First-principles data

According to PET-OMAD-S (machine-learned potential), cubic W2MoRu [No. 225] has a formation energy of 0.16 eV per atom.

According to WC, rhombohedral Sb3Te2 [No. 166] (remark: doubtful: it relaxed to a cell whose proportions differ from the given one's by over 8%) has a formation energy of -0.05 eV per atom.

According to DFT-LDA, tetragonal TaNbRu2 [No. 123] has a formation energy of -0.26 eV per atom.

According to PET-OMat-S (machine-learned potential), cubic Pt7Au [No. 225] has a formation energy of 0.02 eV per atom.